Computed values

Q: What does HSE06 (relaxed in HSE06) give for H interstitial in low-density amorphous InGaZnO4 (5.53 g/cm³) (remark: a learned potential made the glass; the activation energy is too high, to judge by measurements)?
A: The standard deviation over samples of the long-range migration barrier from the deepest site (charge +1) is 0.12 eV.

Task: estimate the r2SCAN+rVV10 result for the reaction GeH3* → GeH2* + H* (decomposition of an adsorbed fragment; the group's H moves to a surface Si atom that is two bonds from its site, and its Ge atom bonds to a surface Si atom that is bonded to its site) at the two atoms of one dimer (Si-GeH3 and Si-H) on otherwise clean Si(001)-2×1, strained by +3.0% in its plane (2.51 nm² cell) (remark: a bare dimer is flat rather than buckled in some state; on this stretched face a flat dimer may be lower).
Answer: zero-point correction to the activation barrier -0.03 eV

Q: What does LAK on r2SCAN geometries give for an O atom (bonded to 3 Ga; 3.22 Å from the defect) at an O vacancy holding one H (charge -1; as H on metal; the missing O was bonded to 3 Ga; nearest metals Ga at 1.6 Å, Ga at 1.6 Å, Ga at 2.1 Å, Ga at 3.3 Å and Ga at 3.4 Å) in amorphous Ga2O3 (remark: such values missed their lab check; a learned potential made the glass; metals trap two of the electrons, and in HSE06 such forms are almost never as stable as charge +1)?
A: The quadrupole coupling C_Q of ¹⁷O is 5.07 MHz.

Q: What does ωB97M-V/SMD//B3LYP-D4 with no outer waters give for aqueous [Ce(O2)(H2O)6]²⁺ (distorted dodecahedral, singlet, ligand bound by 2 O; ligand, in any protonation state: peroxide) (remark: a structure keeps a stray imaginary mode)?
A: The Wiberg bond order from Ce to the ligand's O is 1.07, the lowest Wiberg bond order from Ce to water is 0.33 and the highest Wiberg bond order from Ce to water is 0.38.

Task: estimate the r2SCAN meta-GGA result for an O atom (bonded to 1 In, 1 Ga and 1 Zn; 3.00 Å from the defect) at an O vacancy holding one H (charge +1; as H on metal; the missing O was bonded to 1 Ga and 2 Zn; nearest metals Zn at 1.7 Å, Zn at 1.8 Å, Ga at 2.6 Å, Zn at 3.1 Å and Ga at 3.2 Å) in In-Ga-Zn oxide (amorphous, 1:1:2 metal atomic ratio) (remark: such values missed their lab check; a learned potential made the glass).
Answer: quadrupole coupling C_Q of ¹⁷O 4.80 MHz and field-gradient asymmetry η 0.58

Task: estimate the ωB97M-V//r2SCAN+rVV10 result for the reaction Zr* + F* + HCl(g) → ZrCl* + HF(g) at a top Zr atom (originally bonded to already come out onto the surface, 6.4 Å from its site, and has 6 F) on fluorinated monoclinic ZrO2(-111), with 18.0 F per nm² (in a rebuilt form of the surface, 1.33 nm² cell) (remark: not checked against measurements; the surface has many rebuilt forms, and lower ones may exist; the surface is metastable, as it has a lower form).
Answer: reaction energy of the ligand's uptake 0.23 eV

Q: What does r2SCAN meta-GGA give for Al on the B site (Al_B) in c-boron nitride (neutral)?
A: The distance from Al to N (the 4 nearest N) is 1.75 Å and the stretching force constant between Al and N (the 4 nearest N) is 22.4 eV/Å².

Task: estimate the r2SCAN ΔSCF on r2SCAN+rVV10 geometries result for an O atom (in C5CrO5; bonded to C; one of 4 alike) of reacted Cr(CO)6 (split into C5CrO5 (on Ni and Si) and CO (on Ni)) on clean NiSi(010) slab (Miller indices referred to the Pnma cell with b shortest) (coverage 0.89 per nm²) (remark: not checked against measurements; the thin slab distorts; the surface is metastable, as it has a lower form; other products may be lower).
Answer: core-level O 1s binding-energy shift (relative to O bonded to C in gaseous Cr(CO)6, after adding the adsorbate-free surface's work function) -2.67 eV, initial-state part of the O 1s shift (relative to O bonded to C in gaseous Cr(CO)6, after adding the adsorbate-free surface's work function) -0.42 eV and final-state (screening) part of the O 1s shift (relative to O bonded to C in gaseous Cr(CO)6, after adding the adsorbate-free surface's work function) -2.25 eV

Q: What does RPBE + a wind-force scattering model give for the jump of one host Pt atom into a neighboring Pt vacancy in PtAl2 (space group Fm-3m) (4.18 Å jump with fractional vector 0, 0.5, 0.5) (remark: the same calculation in r2SCAN missed its lab check; its sign is often wrong in transition metals; the jump passes through an intermediate minimum)?
A: The electron-wind coefficient K, the wind's effective charge times the resistivity (negative if pushed along the electron flow) (current along the jump) is -326 μΩ cm.

Task: estimate the DFT (PBEsol) result for cleavage fracture on a (0001) plane decorated with Cd_Co substitutional defects in Co (cobalt) (space group P6_3/mmc) (4.78 Cd per nm² or 1 per 4 primitive cells of the plane, neutral cell, cut between atomic planes 1.98 Å apart).
Answer: largest atomic magnetic moment (at a rigid opening of 0.25 Å) 1.68 μB, largest atomic magnetic moment (at a rigid opening of 0.45 Å) 1.71 μB, largest atomic magnetic moment (at a rigid opening of 0.53 Å) 1.72 μB, largest atomic magnetic moment (at a rigid opening of 0.65 Å) 1.74 μB, largest atomic magnetic moment (at a rigid opening of 0.9 Å) 1.76 μB and largest atomic magnetic moment (at a rigid opening of 1.4 Å) 1.77 μB

Task: estimate the scalar-relativistic ωB97M-V result for a neutral Zr atom interacting with a neutral Lu atom in vacuum (lowest electronic state found, relative to the separate atoms) (remark: not checked against measurements).
Answer: interaction energy (1.4 Å apart) 35.63 eV, interaction energy (1.5 Å apart) 22.72 eV, interaction energy (1.6 Å apart) 14.22 eV, interaction energy (1.8 Å apart) 4.965 eV, interaction energy (2 Å apart) 1.335 eV and interaction energy (2.2 Å apart) -0.345 eV

Task: estimate the ωB97M-V/SMD//B3LYP-D4 result for the second transition state in the aqueous cleavage of the Si-F bond of Si(SiH3)3-F (a cluster model of silicon after a halogen's etch) by OH⁻ (1 further explicit water, etchant at 1 mol/L, associative path; at this point: Si-F breaks).
Answer: Si-F Wiberg bond order (bond to the leaving group) 0.19, intrinsic atomic orbital charge on the central Si 0.67 e and intrinsic atomic orbital charge on the leaving F -0.70 e

Q: What does transition-state theory on r2SCAN+rVV10 give for the reaction Si-H* + HfCl4 → Si-Cl* + HfHCl3 on β-Si3N4(0001) surface terminated with 6.0 Si-H and 6.0 NH groups per nm² (1.50 nm² cell, gas at 10 Pa) (remark: this method missed its lab check on sticking probabilities)?
A: The log10 of the net rate per site in s⁻¹, ignoring competing reactions (150 °C) is -13.2, the log10 of the net rate per site in s⁻¹, ignoring competing reactions (250 °C) is -10.9, the log10 of the net rate per site in s⁻¹, ignoring competing reactions (350 °C) is -9.3 and the log10 of the net rate per site in s⁻¹, ignoring competing reactions (450 °C) is -8.1.

Q: What does scalar-relativistic CCSD(T) give for an isolated pair of neutral Sn atoms (lowest electronic state found, classical scattering by the repulsive part of the potential, by centre-of-mass energy) (remark: not checked against measurements)?
A: The momentum-transfer cross section (at 100 eV) is 5.43 Å² and the momentum-transfer cross section (at 300 eV) is 3.60 Å².

Q: What does PBEsol + Boltzmann transport with electron-phonon scattering give for B2 CaHg (remark: the same calculation in r2SCAN missed its lab check)?
A: The phonon-limited resistivity at 295 K is 10.8 μΩ cm and the electron mean free path at 295 K, as ρλ over the phonon-limited resistivity is 9.74 nm.

Task: estimate the HSE06 on r2SCAN geometries result for an H atom (neighbours Zn at 1.61 Å (which has 3 O), In at 2.11 Å (5 O), In at 2.33 Å (4 O); nearest O at 2.73 and 2.84 Å) at an O vacancy holding one H (charge -1; as H on metal; the missing O was bonded to 2 In and 1 Zn; nearest metals Zn at 1.8 Å, In at 2.1 Å, In at 2.3 Å, In at 3.3 Å and In at 3.4 Å) in amorphous In-Ga-Zn oxide (In:Ga:Zn = 2:1:3) (remark: such values missed their lab check, which had only other elements; a learned potential made the glass; metals trap two of the electrons, and in HSE06 such forms are almost never as stable as charge +1; includes a lasting rearrangement of the glass).
Answer: quadrupole coupling C_Q of ²H 0.054 MHz and field-gradient asymmetry η 0.56